Compound; Space group; System; Method; Remark; ¹H A-tensor principal component of least magnitude [MHz]; Intermediate-magnitude principal value of the ¹H hyperfine tensor [MHz]; ¹H HFC Azz (principal value of largest magnitude) [MHz]
zinc-blende GaP; F-43m; vacancy of P next to interstitial H, charge -1, spin 1/2, about Cs symmetry, nucleus: H with 1 Ga at 1.59 Å, part of the defect, 2.29 Å from the atom with the most spin; HSE06; -; -4.20; -29.1; -29.7
GaN; -; Ca_Ga–H_i pair, charge +1, spin 1/2, about C1 symmetry, nucleus: H with 1 N at 1.02 Å, part of the defect, 4.76 Å from the atom with the most spin; HSE06; -; -0.28; -0.38; 1.69
monoclinic Ga2O3; -; Zn_Ga–H_i pair, charge +1, spin 1/2, on the Ga site with 4 O at a mean 1.84 Å, about C1 symmetry, nucleus: H with 1 O at 1.02 Å, part of the defect, 3.27 Å from the atom with the most spin; HSE06; -; -1.53; -1.95; 3.47
InP; -; H_i defect, charge 0, spin 1/2, about C3v symmetry, nucleus: H with 1 P at 1.46 Å, part of the defect, 4.48 Å from the atom with the most spin; HSE06; this charge is never the stable one; 231; 231; 233